When Ag2HfCl6 (space group P-31m) is calculated with r²SCAN+D3(BJ) (remark: doubtful), the direction-averaged hole mass mh (harmonic mean) is 1.916 mₑ.
We ran PBEsol on GaAl4P4As (space group Cm, no. 8) and found that its direction-averaged hole mass mh (harmonic mean) is 0.332 mₑ, its Voigt–Reuss–Hill shear modulus is 45.51 GPa, its Hill Young's modulus EH is 115.5 GPa, its Poisson's ratio (Voigt–Reuss–Hill average) is 0.269 and its empirical Vickers hardness estimate is 6.871 GPa.